{"formula": "BN", "sg": "F-43m", "case": "recoiling B atom, bonded to 4 N, 184-atom cell at 0 K, kicked along [-1 -0.72 0.65], 11° from pointing at a bonded neighbour, on a line that passes 0.3 Å from the N atom 1.5 Å ahead", "xc": "r²SCAN molecular dynamics", "greatest kinetic energy of any other atom (after a recoil of 11.9 eV) [eV]": 5.3, "greatest kinetic energy of any other atom (after a recoil of 17.2 eV) [eV]": 8.5, "greatest kinetic energy of any other atom (after a recoil of 24.8 eV) [eV]": 13.5, "greatest kinetic energy of any other atom (after a recoil of 29.7 eV) [eV]": 16.6, "greatest kinetic energy of any other atom (after a recoil of 32.6 eV) [eV]": 18.6, "greatest kinetic energy of any other atom (after a recoil of 35.7 eV) [eV]": 20.8}
{"formula": "ordered In0.5Ga0.5As", "case": "recoil event initiated on the arsenic sublattice, CuAu-ordered zinc blende structure, bonded to 2 Ga and 2 In, 144-atom cell at 0 K, kicked about 3° off [1-11], 5° from pointing at a bonded neighbour, on a line that passes 0.2 Å from the Ga atom 2.5 Å ahead", "xc": "r²SCAN molecular dynamics", "greatest kinetic energy of any other atom (after a recoil of 6.91 eV) [eV]": 4.4, "greatest kinetic energy of any other atom (after a recoil of 8.29 eV) [eV]": 5.5, "greatest kinetic energy of any other atom (after a recoil of 9.09 eV) [eV]": 6.1, "greatest kinetic energy of any other atom (after a recoil of 9.95 eV) [eV]": 6.8}